Within transition-state theory on HSE06-D3(BJ)//r2SCAN+rVV10, the etch step (*O)3SiF + HF(g) → (*O)2SiF2 + *OH (HF breaking the Si-O back bond, with a neighbouring group of the surface as the proton's relay) on amorphous SiO2 surface with 1.4 free OH/nm² (at the Si that starts bonded to F at 1.58, O at 1.63, O at 1.63 and O at 1.65 Å, whose 1.63 Å bond breaks, 1.45 nm² cell) (remark: r2SCAN+rVV10 missed its lab check on barriers; one patch of a glass that a learned potential made; one site of one small amorphous model; other bonds change too; the surface is metastable, as it has a lower form) is found to have a log₁₀ of the surface reaction rate constant k (s⁻¹) from the adsorbed state at 25 °C of -15.7 and a log₁₀ of the surface reaction rate constant k (s⁻¹) from the adsorbed state at 250 °C of -3.2.